DFT results

We ran r²SCAN on Ra2HgSeO6 (space group Fm-3m, No. 225) and found that its cell volume per atom is 14.8 Å3/atom.
We ran LDA on Si4Ge3Sn (space group Pm, No. 6) and found that its cell volume per atom is 22.4 Å3/atom.
We ran PBEsol on TiPd2 (space group I4/mmm) (+2% uniaxial strain along [100]) and found that its cell volume per atom is 14.8 Å3/atom.
We ran LDA on BaCa2Zn (space group P4/mmm, No. 123) and found that its cell volume per atom is 31.3 Å3/atom.